Computed values

CoPd<sub>3</sub> in P4/nmm
functional: optB88-vdW
calculated bandgap: 0.00 eV

CsEuTe<sub>2</sub> in P6<sub>3</sub>/mmc, -2.4% uniaxial strain along [0001]
functional: PBEsol
cell parameter a: 4.647 Å
cell length c: 17.03 Å
theoretical density: 5.631 g cm⁻³
mean distance to the closest neighbouring atom: 3.296 Å
shortest Cs–neighbor distance in the first coordination shell: 3.747 Å
longest center-to-vertex distance in the Cs coordination polyhedron: 3.747 Å

ordered Sn<sub>0.25</sub>Si<sub>0.75</sub>S<sub>2</sub> in C2, on the lattice of SnSi3Se8
functional: PBE0
calculated E<sub>g</sub>^dir: 4.248 eV

Ag<sub>2</sub>LiSbTe<sub>4</sub> in I-42m
functional: HSE06
calculated bandgap: 0.67 eV

Hg<sub>4</sub>Cu<sub>3</sub> in I4/mmm
functional: HISS
remark: doubtful: it relaxed to a cell whose proportions differ from the given one's by over 8%
electronic density of states near the Fermi level (within about 0.2 eV): 0.204 states/eV per atom

Sr<sub>4</sub>AuZn<sub>3</sub> in Pmm2
functional: r²SCAN
atomic volume: 30.8 Å3/atom

Cd<sub>3</sub>Hg<sub>3</sub>SSe<sub>5</sub> in Cm
functional: r²SCAN
remark: doubtful: the gap is so narrow that the bands may be crossed or inverted
calculated bandgap: 0.14 eV

MgCd<sub>3</sub>Zn<sub>2</sub>S<sub>6</sub> in P3m1, -2% biaxial strain in the (11-20) plane
functional: LAK
calculated E<sub>g</sub>^dir: 2.294 eV

Mn<sub>2</sub>GeI<sub>6</sub> in P-31m
functional: rev-vdW-DF2
remark: doubtful
directionally averaged hole effective mass (harmonic mean): 0.630 m₀

BaCuAg2In in I4mm
functional: PBEsol
atomic volume: 23.5 Å3/atom

CaSnN2 in Pmmn
functional: PET-OMat-S (machine-learned potential)
remark: without LO-TO splitting
maximum zone-center phonon frequency (no LO-TO splitting): 699 cm^-1

DyY<sub>9</sub>FeIn<sub>3</sub> in P6<sub>3</sub>/mmc
functional: PBE
atomic volume: 28.4 Å3/atom